According to r²SCAN, GaRuSbO6 (space group #102) has a Bader volume averaged over Ga sites of 7.0 Å³, a Bader volume averaged over Ru sites of 10.7 Å³, a Bader volume averaged over Sb sites of 9.1 Å³ and a Bader volume averaged over O sites of 11.7 Å³.